Simulation summary

## Na4Ag2SbBi [Amm2]
BEEF-vdW results
m_h* (harmonic average over directions): 0.425 m_0

## Al6NP3As2 [Pm]
r²SCAN results
m_h* (harmonic average over directions): 0.321 m_0

## In4AlP3SbAs [Cm]
r²SCAN results
m_h* (harmonic average over directions): 0.328 m_0
mixing energy relative to In4AlP3As2 and In4AlP3Sb2 in the Imm2 structure: 3.265 meV per atom

## Te2SeO7 [Pmn21]
PBEsol+D3 results
m_h* (harmonic average over directions): 1.499 m_0

## Ga4SiGeTe2 [I-4]
HSE06 results
m_h* (harmonic average over directions): 0.150 m_0
mixing energy relative to Ga2GeTe and Ga2SiTe in the I-42d structure: 0.125 meV per atom

## Cu2CdSiS2Se2 [Fmm2]
r²SCAN results
m_h* (harmonic average over directions): 0.458 m_0

## LiCu2TaSe2S2 [P2]
PBEsol results
remark: doubtful
m_h* (harmonic average over directions): 0.745 m_0

## SrNi2F6 (strontium nickel fluoride) [P-31m]
HSE06 results
remark: doubtful
m_h* (harmonic average over directions): 7.445 m_0

## W2S3Te [P2/m]
r²SCAN+D3(BJ)-ATM+SOC results
m_h* (harmonic average over directions): 0.797 m_0

## HfSSe [C2/m], 2D sheet, 3 monolayers
LDA results
m_h* (harmonic average over directions): 0.182 m_0

## Ti3Pt2NiGe3 (titanium platinum nickel germanide) [P3m1]
SOGGA results
m_h* (harmonic average over directions): 0.821 m_0

## In3Al2Ga2P2As5 [Cm]
N12 results
m_h* (harmonic average over directions): 0.152 m_0
G_VRH: 38.75 GPa
VRH-averaged elastic modulus E: 97.75 GPa
maximum zone-centre phonon frequency ω_max of the modelled cell: 426.1 cm^-1
Poisson's ratio (Voigt–Reuss–Hill average): 0.261
Vickers hardness (empirical model): 5.851 GPa

## RbLiGeF6 [P312]
PBEsol+D3 results
remark: doubtful
m_h* (harmonic average over directions): 8.164 m_0

## Cs2SnCl4Br2 [I4/mmm]
r²SCAN results
remark: doubtful
m_h* (harmonic average over directions): 1.499 m_0

## AlPSiS [P3m1], 2D sheet, 2 monolayers
r²SCAN+D3(BJ) results
m_h* (harmonic average over directions): 3.695 m_0

## CaSn2S5 (calcium tin sulfide) [Pmmn], 2D sheet, 3 monolayers
r²SCAN+D3(BJ) results
m_h* (harmonic average over directions): 0.725 m_0

## SrAu2SnSe2S2 [C2]
r²SCAN results
remark: doubtful: it relaxed to a cell whose proportions differ from the given one's by over 8%
m_h* (harmonic average over directions): 0.782 m_0
mixing energy relative to SrAu2SnSe4 and SrAu2SnS4 in the I222 structure: -1.179 meV per atom

## Hf4PtS10 (hafnium platinum sulfide) [C2/m]
r²SCAN+D3(BJ) results
m_h* (harmonic average over directions): 0.892 m_0

## Y2CuAgSe4 (yttrium copper silver selenide) [Pm]
PBEsol results
m_h* (harmonic average over directions): 0.344 m_0
G_VRH: 23.64 GPa
VRH-averaged elastic modulus E: 62.25 GPa
maximum zone-centre phonon frequency ω_max of the modelled cell: 213.4 cm^-1
mixing energy relative to YCuSe2 and YAgSe2 in the P2/m structure: 9.834 meV per atom
Poisson's ratio (Voigt–Reuss–Hill average): 0.317

## TiVO4 (titanium vanadium oxide) [P2_1/m]
LDA+U results
remark: doubtful
m_h* (harmonic average over directions): 4.767 m_0

## CsMgZn3P3 (cesium magnesium zinc phosphide) [Pmm2]
mBJ results
m_h* (harmonic average over directions): 0.573 m_0

## CsMgZn3As3 (cesium magnesium zinc arsenide) [Pmm2]
LDA results
m_h* (harmonic average over directions): 0.243 m_0

## CuAlSTe [Cc]
WC results
m_h* (harmonic average over directions): 0.373 m_0

## Pb4Sn2Te5Se [C2/m]
OFR2 results
remark: doubtful
m_h* (harmonic average over directions): 0.114 m_0

## AlGaGe2Se2 [P2/m]
LDA results
m_h* (harmonic average over directions): 0.150 m_0
G_VRH: 22.01 GPa
VRH-averaged elastic modulus E: 55.37 GPa
maximum zone-centre phonon frequency ω_max of the modelled cell: 392.7 cm^-1
mixing energy relative to GaGeSe and AlGeSe in the R-3m structure: -3.197 meV per atom
Poisson's ratio (Voigt–Reuss–Hill average): 0.258

## ZrMoWO8 [Cc]
MS0 results
remark: doubtful
m_h* (harmonic average over directions): 2.209 m_0

## CaLaPTe [R3m]
mBEEF results
m_h* (harmonic average over directions): 0.445 m_0

## BeS (beryllium sulfide) [P-3m1]
rev-vdW-DF2 results
m_h* (harmonic average over directions): 0.792 m_0
G_VRH: 23.60 GPa
VRH-averaged elastic modulus E: 59.79 GPa
C11: 164.6 GPa
C12: 46.81 GPa
C13: 6.61 GPa

## MgZnHg4Se6 (magnesium zinc mercury selenide) [Cm]
r²SCAN results
remark: doubtful: the gap is so narrow that the bands may be inverted
m_h* (harmonic average over directions): 0.077 m_0

## In3Bi2SbS6 [Cm]
r²SCAN+rVV10+SOC results
remark: doubtful
m_h* (harmonic average over directions): 0.230 m_0

## RbNa2Au3Sb2 [R-3m]
SOGGA11 results
m_h* (harmonic average over directions): 0.144 m_0
G_VRH: 14.67 GPa
VRH-averaged elastic modulus E: 36.33 GPa
C11: 41.06 GPa
C12: 15.39 GPa
C13: 13.95 GPa

## LiCu2TaS4 (lithium copper tantalum sulfide) [P-42m]
LMBJ results
remark: doubtful
m_h* (harmonic average over directions): 1.156 m_0